Computed values

## bare bixbyite In2O3(111), top In atom (originally bonded to 5 O) carrying 2 acac (the surface has 2 H on its O atoms), 1.78 nm² cell
r²SCAN+rVV10 results
remark: a state may be metastable
Bader partial charge on the indium atom: 2.01 e
Σq_Bader over the ligands: -1.41 e
displacement of the In atom toward the vacuum: 0.51 angstrom
minimum In-surface bond length: 2.09 angstrom
number of remaining In–surface bonds: 4